Calculated properties

With PBE+D3(BJ), we obtain for NaBH8O7 (space group No. 2) (+2% biaxial strain parallel to (001), zero out-of-plane strain) a mean distance to the nearest neighbour of 1.154 Å, a shortest distance from H to its first shell of neighbours of 0.977 Å and a longest distance from H to its first shell of neighbours of 0.999 Å.
Calculations on vanadium tungsten molybdenum silicide (VW2MoSi8) (space group No. 10) (+2% biaxial strain parallel to (010), zero out-of-plane strain) with r2SCAN meta-GGA yield a mean distance to the nearest neighbour of 2.597 Å, a shortest distance from V to its first shell of neighbours of 2.594 Å and a longest distance from V to its first shell of neighbours of 2.640 Å.
With rev-vdW-DF2, we obtain for Ge8S3Se4Te (space group No. 6) (strained +3% in shear between [001] and [010]) a mean distance to the nearest neighbour of 2.532 Å, a shortest distance from Ge to its first shell of neighbours of 2.437 Å and a longest distance from Ge to its first shell of neighbours of 2.809 Å.
With DFT (PBE), we obtain for CsAu3O2 (space group P-3m1) (-2.25% biaxial strain in the (10-10) plane, other dimensions held) a mean distance to the nearest neighbour of 2.339 Å, a shortest distance from O to its first shell of neighbours of 2.042 Å and a longest distance from O to its first shell of neighbours of 2.046 Å.
With DFT (PBE), we obtain for HfZrTi2O8 (space group C222) (+4.5% biaxial strain in the (001) plane, other dimensions held) a mean distance to the nearest neighbour of 2.056 Å, a shortest distance from Ti to its first shell of neighbours of 2.044 Å and a longest distance from Ti to its first shell of neighbours of 2.054 Å.
Calculations on Cr2VWMn4 intermetallic (space group No. 166) (+2.25% biaxial strain parallel to (0001), zero out-of-plane strain) with DFT (PBEsol) yield a mean distance to the nearest neighbour of 2.419 Å, a shortest distance from V to its first shell of neighbours of 2.437 Å and a longest distance from V to its first shell of neighbours of 2.500 Å.
With DFT (PBE), we obtain for lithium strontium tantalum oxide (Li2SrTa2O7) (space group No. 139) (+2.4% biaxial strain parallel to (001), zero out-of-plane strain) a mean distance to the nearest neighbour of 2.073 Å, a shortest distance from Li to its first shell of neighbours of 2.135 Å and a longest distance from Li to its first shell of neighbours of 2.135 Å.
With DFT (PBE), we obtain for Ba3Mg2Bi3 intermetallic (space group No. 115) (using the Ba3La2Bi3 cell parameters) a mean distance to the nearest neighbour of 3.498 Å and a mean distance from the Mg site to its first shell of neighbours of 3.416 Å.
With PBE+D3(BJ), we obtain for Pt4Se5Te3 (space group P3m1) (+3% uniaxial strain along [1-100], other dimensions held) a mean distance to the nearest neighbour of 2.604 Å, a shortest distance from Te to its first shell of neighbours of 2.647 Å and a longest distance from Te to its first shell of neighbours of 2.699 Å.
With DFT (PBEsol), we obtain for WMoN2 (space group P3m1) (+3.6% uniaxial strain along [11-20], other dimensions held) a mean distance to the nearest neighbour of 2.155 Å, a shortest distance from W to its first shell of neighbours of 2.127 Å and a longest distance from W to its first shell of neighbours of 2.262 Å.
Calculations on In4SbAlN6 (space group No. 156) (using the In4GaAlN6 cell parameters) with DFT (PBEsol) yield a mean distance to the nearest neighbour of 2.048 Å and a mean distance from the Sb site to its 4 nearest neighbours of 2.194 Å.
Calculations on magnesium zinc oxide (Mg5ZnO6) (space group No. 12) (strained +1.5% in shear between [001] and [010]) with DFT (PBEsol) yield a mean distance to the nearest neighbour of 2.093 Å, a shortest distance from O to its first shell of neighbours of 2.081 Å and a longest distance from O to its first shell of neighbours of 2.155 Å.